compound	space group	theory	result
Nb₂MoO₁₄S₂(0001) slab	#148	band alignment in G0W0 (on r²SCAN's bands)	quasiparticle ionisation energy (IE) from G_0W_0 10.98 eV; EA (G0W0) 7.72 eV
TaMn₈Si₇N₁₆	#82	r2SCAN meta-GGA	maximum local magnetic moment 3.77 μ_B; saturation magnetisation μ_0M_s 0.03 T; lowest energy among non-FM spin configurations, referenced to FM -298 meV per magnetic atom